First-principles data

- Fe2NiB in #82: r2SCAN + SOC B orbital magnetic moment (spin quantization axis along c) -0.003 μ_B, orbital contribution to the B magnetic moment with spins oriented along the a axis -0.002 μ_B
- K2HgO2 in #139: r²SCAN Vzz(Hg) -80.2 ×10²¹ V/m², Hg-site field-gradient asymmetry parameter 0.00
- Sr2LaRh in #129: r²SCAN ρ × λ (worst axis) 513 ×10⁻¹⁶ Ω m²
- SmZn2 in Imma: r²SCAN formation energy relative to the convex hull 0.0 meV per atom
- SrPbHg2F8 in #119: r²SCAN Vzz(Pb) 0.92 ×10²¹ V/m²
- La3IrAu2 in #12: r²SCAN Vzz(Ir) -6.18 ×10²¹ V/m², Ir-site field-gradient asymmetry parameter 0.13, absolute value of the nuclear quadrupole coupling constant of iridium 122 MHz, highest-frequency Ir NQR line 61.2 MHz
- K5AuP2 in P63/mmc, electrons: r2SCAN + SOC (remark: The undoped crystal's own electrons and holes change the coefficient by 10 μV/K or more up to 10¹⁸ per cm³ at 900 K, and the second set's often at heavier doping and lower temperature too. Those values hang on the gap, and on giving electrons and holes the same relaxation time. r2SCAN usually makes a gap too narrow. HSE06 gives these bands a gap of 1.23 eV) maximum power factor per unit relaxation time (PF/τ) at 300 K 2.5 ×10¹⁰ W/(m K² s), maximum power factor per unit relaxation time (PF/τ) at 600 K 8.6 ×10¹⁰ W/(m K² s), maximum power factor per unit relaxation time (PF/τ) at 900 K 15 ×10¹⁰ W/(m K² s)
- AuScS2 in #13: r²SCAN Vzz(Au) -42.2 ×10²¹ V/m², Au-site field-gradient asymmetry parameter 0.05, absolute value of the nuclear quadrupole coupling constant of gold 558 MHz, highest-frequency Au NQR line 279 MHz
- Sr2GaNbO6 in #87, Nb-on-Ga antisite, in the growth that favours it most: r2SCAN with HSE06 band edges (remark: further charges may be stable) defect formation energy with EF halfway between the VBM and CBM -1.79 eV
- MgCoFeO4 in #91: r2SCAN+U theoretical bandgap 2.43 eV
- film of Tm on AlN (0001): r²SCAN interface energy 0.04 J/m2
- RuOF2 in Immm: r2SCAN+rVV10 shifted to the HSE06 gap static refractive index n(0) 3.09, real refractive index (589 nm) 4.49, long-wavelength refractive-index anisotropy 3.815, optical birefringence at 589 nm 7.855
- CaZnSi2O6 clinopyroxene, valence-band holes: HSE06 + SOC Seebeck coefficient at 900 K and a carrier concentration of 1e+18 cm⁻³ 801 μV/K, Seebeck coefficient at 900 K and a carrier concentration of 1e+19 cm⁻³ 602 μV/K, Seebeck coefficient at 900 K and a carrier concentration of 1e+20 cm⁻³ 405 μV/K, Seebeck coefficient at 900 K and a carrier concentration of 1e+21 cm⁻³ 211 μV/K
- Fe2CuAl2 in R-3m: r2SCAN + SOC magnetocrystalline anisotropy constant -0.012 MJ/m³, E_MAE -0.0024 meV per magnetic atom
- RbF4 in #1: r2SCAN shifted to the HSE06 gap νd 9.1
- Sr3SbN in #194: HSE06 + SOC Seebeck coefficient along a at zero doping and T = 900 K 36 μV/K, Sc (undoped, 900 K) 83 μV/K
- K2TbNpO6 in #225: r²SCAN (remark: 4f levels left out) formation energy with SOC -2.911 eV per atom
- RbAuSe in Pmma, 197Au Mössbauer spectrum: r2SCAN+rVV10 ΔEQ(Au) -4.76 mm/s, Vzz(Au) -43.6 ×10²¹ V/m², Au-site field-gradient asymmetry parameter 0.42
- Ca2HgBr6 in #12: r2SCAN+rVV10 Vzz(Hg) 2.86 ×10²¹ V/m², Hg-site field-gradient asymmetry parameter 0.28
- BaBiNbO6 in P-31c, holes: HSE06 + SOC (remark: The holes are so heavy that they may hop rather than move in bands, which the calculation assumes) Seebeck coefficient at 600 K and a carrier concentration of 1e+18 cm⁻³ 883 μV/K, Seebeck coefficient at 600 K and a carrier concentration of 1e+19 cm⁻³ 685 μV/K, Seebeck coefficient at 600 K and a carrier concentration of 1e+20 cm⁻³ 487 μV/K, Seebeck coefficient at 600 K and a carrier concentration of 1e+21 cm⁻³ 291 μV/K
- Rb2LiHg3F12 in #148: r²SCAN local magnetic moment on Hg 0.33 μ_B
- CaLaAuSi3 in #69, 197Au nuclear gamma resonance (NGR) spectrum: r²SCAN ΔEQ(Au) 1.95 mm/s, Vzz(Au) 18.0 ×10²¹ V/m², Au-site field-gradient asymmetry parameter 0.32
- BaAuP in #194: r2SCAN+rVV10 absolute value of the nuclear quadrupole coupling constant of gold 747 MHz, highest-frequency Au NQR line 374 MHz
- Mn2C in #162: r²SCAN shear modulus 68.3 GPa, E 180 GPa, Poisson's ratio 0.32, bulk modulus B 164 GPa, universal elastic anisotropy index 0.49